DFT results

| crystal | space group | functional | result |
|---|---|---|---|
| V2InC(10-10) | P6_3/mmc, #194 | r2SCAN | work function 4.20 eV |
| La3Mg2Ga9 | Immm, #71 | PBEsol | shear modulus 44 GPa; tensile modulus 109 GPa |
| Bi2TeO6 | Cmce, #64 | r2SCAN | E_f -1.25 eV per atom |
| LiNbO3-type ZnSnO3 | R3c | r2SCAN | shear modulus 84 GPa; tensile modulus 221 GPa |